First-principles data

With GGA-PBEsol, we obtain for V_Li× in B1 LiH (54-atom cell) (remark: doubtful) a net magnetic moment of the simulation cell (spin only) of 0.083 μB and a maximum local spin moment of 0.010 μB.

With DFT-LDA, we obtain for Mn_Zn in ZnCd2S3 in P3m1, no. 156 (1 in 4) a net magnetic moment of the simulation cell (spin only) of 5 μB and a maximum local spin moment of 4.561 μB.

With GGA-PBE, we obtain for Ga substituting for Si in alpha-quartz SiO2 in P3221 (1 in 9) a net magnetic moment of the simulation cell (spin only) of 0.999 μB and a maximum local spin moment of 0.153 μB.

With r²SCAN, we obtain for V_Li× (site 1 of 2) in WMoCuLi2O8 in P1, no. 1 (26-atom cell) a net magnetic moment of the simulation cell (spin only) of 1 μB and a maximum local spin moment of 0.711 μB.

Calculations on vanadium at the Cr position in a sheet of Mn2CrO6 (1 in 4) with GGA-PBEsol yield a net magnetic moment of the simulation cell (spin only) of 31 μB and a maximum local spin moment of 2.855 μB.

Calculations on Te_Br (site 2 of 2) in SnCs2Br3I3 in Fmm2, no. 42 (1 in 12) with r2SCAN+rVV10 yield a net magnetic moment of the simulation cell (spin only) of 1 μB and a maximum local spin moment of 0.414 μB.

Calculations on B_C (next to 4 Si) in HfSi4C5 in I-4, no. 82 (1 in 20) with r²SCAN yield a net magnetic moment of the simulation cell (spin only) of 1 μB and a maximum local spin moment of 0.172 μB.

With PBEsol+U, we obtain for Cu_i× in ZnMgK2F6 in Fm-3m, no. 225 (30-atom cell) (remark: doubtful) a net magnetic moment of the simulation cell (spin only) of 0.997 μB and a maximum local spin moment of 0.310 μB.

With PBEsol+D3, we obtain for V_P× (site 1 of 3) in Be4AgLi3P4 in I4mm, no. 107 (24-atom cell) a net magnetic moment of the simulation cell (spin only) of 0.903 μB and a maximum local spin moment of 0.158 μB.

Calculations on Bi_Sn in SnCdF6 in R-3, no. 148 (under +3% of biaxial strain in the (0001) plane, 1 in 4) with r²SCAN yield a net magnetic moment of the simulation cell (spin only) of 1 μB and a maximum local spin moment of 0.136 μB.

Calculations on Si_Ga in GaP in P3m1, no. 156 (under +0.75% of biaxial strain in the (0001) plane, 1 in 18) with HSE (remark: doubtful) yield a net magnetic moment of the simulation cell (spin only) of 1 μB.

Calculations on V_Zn× in ZnCdO2 in R3m, no. 160 (28-atom cell) with GGA-PBEsol (remark: doubtful: the moment doesn't fit the electron count, so bands are partly filled on this k-mesh) yield a net magnetic moment of the simulation cell (spin only) of 1.756 μB and a maximum local spin moment of 0.208 μB.

With GGA-PBEsol, we obtain for Bi_Mo (next to 4 S and 2 Se) in a sheet of MoSSe (8.33% Bi) a net magnetic moment of the simulation cell (spin only) of 1 μB and a maximum local spin moment of 0.229 μB.

With LDA+U, we obtain for V_Ti× in TiBa3O5 in I4/mcm, no. 140 (36-atom cell) a net magnetic moment of the simulation cell (spin only) of 4 μB and a maximum local spin moment of 0.601 μB.

Calculations on P_Si in zinc blende SiC (1 in 27) with r2SCAN+D3(BJ)-ATM (remark: doubtful) yield a net magnetic moment of the simulation cell (spin only) of 0.287 μB and a maximum local spin moment of 0.003 μB.

With GGA-PBE, we obtain for V_Na× in jadeite (AlNaSi2O6) in C2/c, no. 15 (40-atom cell) a net magnetic moment of the simulation cell (spin only) of 1 μB and a maximum local spin moment of 0.126 μB.